{"formula": "NbNiAs₂ (niobium nickel arsenide)", "sg": "Pnma", "xc": "r2SCAN", "density of states at the Fermi level [per eV per atom]": 0.38}